Compound	Case	Theory	Remark	Result
bare Mo(110) surface	C atom (bonded to O and 2 C, and to Mo of the surface) of intact adsorbed acetone, adsorption density 0.89 nm⁻²	RPBE ΔSCF on r2SCAN+rVV10 geometries	-	core-level C 1s binding energy (from the Fermi level, calibrated to one measured line) 285.12 eV
silanol-terminated SiO₂ (α-cristobalite, (101) face) with 4.9 single ≡Si–OH sites per nm²	C atom (in C4H11NSi; bonded to 3 H and N) of the adsorbed product of the step O-SiMe2(NMe2)* + H → O-SiMe2(NMeCH2)* + H2 (earlier: SiMe2(NMe2)2 binds at O-H and loses NMe2 as HNMe2), adsorption density 0.61 nm⁻²	PBEsol ΔSCF on r2SCAN+rVV10 geometries	its lab check passed, but had no case like this; the product may have lower forms	core-level C 1s binding energy (from the vacuum level of the adsorbate-free surface, calibrated to one measured line) 291.22 eV